crystal; symmetry; theory; average DOS within approximately ±0.4 eV of the Fermi level [states/eV per atom]
LaTi₁₅Ni₈ intermetallic; Imm2; LDA; 1.524